First-principles data

monoclinic (P21/c) ZrO2 with Si on 3.12% of the cation sites and uncompensated vacancies on 3.12% of the O sites (stress-free, one quasi-random Zr31SiO62 cell) was studied in DFT (r2SCAN) (remark: not checked against measurements), where its mean static permittivity (at fixed strain) equals 20.5, its mean optical permittivity equals 5.25, its lowest principal static permittivity (at fixed strain) equals 17.4, its middle principal static permittivity (at fixed strain) equals 20.5 and its highest principal static permittivity (at fixed strain) equals 23.7.
Within r2SCAN+rVV10 with PBEsol's Born charges and ε∞, rutile TiO2 with 1 Ti replaced by La and 1 by Ta in a supercell of 8 formula units (lowest arrangement found, stress-free, space group P1, the ideal rutile cell's axes a ≤ b, single domain at 0 K and fixed strain) (remark: this method missed its lab check; the rutile cell is partly reconstructed; the cell is polar, so this may be a frozen ferroelectric's response; undoped rutile TiO2 comes out much too soft) is found to have a mean static permittivity of 38.5, a static permittivity along a of 34.2, a static permittivity along b of 31.0 and a static permittivity along c of 50.2.
Within r2SCAN+rVV10 with PBEsol's Born charges and ε∞, TiO2 anatase ((001) film strained 50% of the way to the lattice of CaRuO3, space group I41/amd, the ideal anatase cell's axes a ≤ b, single domain at 0 K and fixed strain) (remark: this method missed its lab check) is found to have a mean static permittivity of 53.3, a static permittivity normal to the film of 27.5, a static permittivity along a of 66.1, a static permittivity along b of 66.1 and a static permittivity along c of 27.5.
Hf0.5Zr0.5O2 (polar orthorhombic, No. 29) doped with Mg and W on 3.12% and 3.12% of the cation sites respectively (stress-free, one quasi-random Hf15Zr15MgWO64 cell) was studied in r2SCAN+rVV10, where its mean static permittivity (at fixed strain) equals 23.6, its static permittivity along the long axis a (at fixed strain) equals 20.6, its static permittivity along b (at fixed strain) equals 25.2 and its static permittivity along the polar axis c (at fixed strain) equals 24.9.
t-Hf0.5Zr0.5O2 (space group P42/nmc) co-doped with 6.25% Al and 3.12% Ce on cation sites plus 1.56% compensating V_O per O site (stress-free, one quasi-random Zr15Hf14Al2CeO63 cell) was studied in r2SCAN+rVV10 (remark: this method missed its lab check; the tetragonal cell is distorted, and is tetragonal only on average; the cell is held, and may deform if free), where its mean static permittivity (at fixed strain) equals 34.1, its lowest principal static permittivity (at fixed strain) equals 20.0, its middle principal static permittivity (at fixed strain) equals 40.1 and its highest principal static permittivity (at fixed strain) equals 42.1.
tetragonal (P42/nmc) ZrO2 (clamped to the polar phase's (011) plane at +3% biaxial strain, in its own lowest orientation) was studied in DFT (PBEsol) (remark: the same calculation in r2SCAN+rVV10 missed its lab check; the tetragonal cell is distorted, and is tetragonal only on average; linear only in small fields), where its mean static permittivity (at fixed strain) equals 32.9, its static permittivity normal to the film (at fixed strain, with its fourfold axis in the film's plane) equals 37.1, its lowest principal static permittivity (at fixed strain) equals 19.5, its middle principal static permittivity (at fixed strain) equals 37.1 and its highest principal static permittivity (at fixed strain) equals 42.2.
(La, Ta) co-doped monoclinic ZrO2 (P21/c) with 3.12% La and 3.12% Ta on the cation sites (stress-free, one quasi-random Zr30LaTaO64 cell) was studied in r2SCAN+rVV10, where its mean static permittivity (at fixed strain) equals 20.5, its lowest principal static permittivity (at fixed strain) equals 16.6, its middle principal static permittivity (at fixed strain) equals 21.6 and its highest principal static permittivity (at fixed strain) equals 23.3.
the layered Ruddlesden-Popper perovskite Sr4Ti3O10 ((001) film at -0.5% biaxial strain, space group Cmce, the ideal Ruddlesden-Popper cell's axes a ≤ b, single domain at 0 K and fixed strain) was studied in DFT (PBEsol) (remark: the same calculation in r2SCAN+rVV10 missed its lab check), where its mean static permittivity equals 185, its static permittivity normal to the film equals 42.5, its static permittivity along a equals 256, its static permittivity along b equals 256 and its static permittivity along c equals 42.5.